Computed values

Zr₃Al₂N (P4₁32, cubic) by r²SCAN => electronic DOS at the Fermi energy 0.45 per eV per atom